[PET-MAD-S 1.6 (machine-learned potential)] ordered Ta₀.₅Nb₀.₅C (P6̄), -0.8% isotropic strain within the (0001) plane: strain-induced change in total energy = 2.808 meV per atom, ⟨σ_∥⟩ (tension positive) = -4.637 GPa